First-principles data

formula & space group & case & theory & remark & result \\
\hline
zinc-blende ZnS & F-43m & N on S's site, net spin 0 μB at charge +1 and 1 μB at charge 0 & HISS & it has rearranged away from the named sites; a lower electronic state was found; such values missed their lab check & reorganization energy in charge state +1, from the optimized geometry of charge state 0 1.29 eV; reorganization energy in charge state 0, from the optimized geometry of charge state +1 3.60 eV \\
diamond cubic silicon & - & Sb-Si pair (Sb$_{Si}$–Si$_{i}$), N↑ − N↓ equivalent to 1 μB at q = +2 and 0 μB at q = +1 & DD-r2SCAN & it has rearranged away from the named sites; the pair isn't bound at some charges; such values missed their lab check & reorganization energy in charge state +2, from the optimized geometry of charge state +1 0.19 eV; Huang–Rhys factor for lattice relaxation after the charge-state change +1 → +2, evaluated in charge state +2 9.6; accepting-mode phonon energy ħΩ for charge state +2, along the +2/+1 configuration coordinate 20 meV; reorganization energy in charge state +1, from the optimized geometry of charge state +2 0.16 eV; Huang–Rhys factor for lattice relaxation after the charge-state change +2 → +1, evaluated in charge state +1 9.0; accepting-mode phonon energy ħΩ for charge state +1, along the +2/+1 configuration coordinate 18 meV \\